r2SCAN meta-GGA gives MgGa₂GeN₄ (R-3) an enthalpy of formation of -0.39 eV per atom.
rev-vdW-DF2 predicts that PbBiAuS3 (R3m) has an enthalpy of formation of -0.33 eV per atom.
r2SCAN+rVV10 gives PbTb5Te5 (C2/m) an enthalpy of formation of -1.53 eV per atom.
r2SCAN+rVV10 predicts that the Ir-Pt compound IrPt₂ (P4/nmm) has an enthalpy of formation of 0.01 eV per atom.
r2SCAN meta-GGA gives ZnBeO₂ (zinc beryllium oxide) (P-4m2) an enthalpy of formation of -2.20 eV per atom.
r2SCAN+U gives lithium orthovanadate (Li₃VO₄) (I-42m) an enthalpy of formation of -2.48 eV per atom.
r2SCAN meta-GGA predicts that BaSnO2 (Cc) has an enthalpy of formation of -2.19 eV per atom.
r2SCAN meta-GGA gives BaBi₆O (barium bismuth oxide) (P-3m1) an enthalpy of formation of -0.64 eV per atom.